Simulation summary

r2SCAN+rVV10 predicts that the reaction Si-H* + SiHCl3 → Si-SiCl3* + H2 on Si(110), with one H on each top Si atom (1.25 nm² cell) has a H-H separation at the saddle point (bond formed in the reaction) of 1.14 Å, a Si-Si separation at the saddle point (bond formed in the reaction) of 2.70 Å, a Si-H interatomic distance at the TS geometry (shorter of two bonds broken in the reaction) of 1.64 Å, a silicon–hydrogen distance in the transition state for the longer of the two such bonds broken in the reaction of 1.87 Å and a lower limit on the imaginary-mode wavenumber at the TS of 1227 cm⁻¹. r2SCAN+rVV10 gives the reaction O-H* + SiH3(NSi2H6) → O-SiH2(NSi2H6)* + H2 on amorphous SiO2 with 4.1 OH per nm² (1.45 nm² cell) (remark: one patch of a glass that a learned potential made; the slab has a lower form) a H-H separation at the saddle point (bond formed in the reaction) of 1.21 Å, a d_TS(Si–O) of the bond formed in the reaction of 1.80 Å, a d_TS(H–O) of the bond formed in the reaction of 1.12 Å, an O-H interatomic distance at the TS geometry (shorter of two bonds broken in the reaction) of 1.07 Å, an oxygen–hydrogen distance in the transition state for the longer of the two such bonds broken in the reaction of 1.27 Å and a d_TS(Si–H) of the bond cleaved in the reaction of 1.69 Å.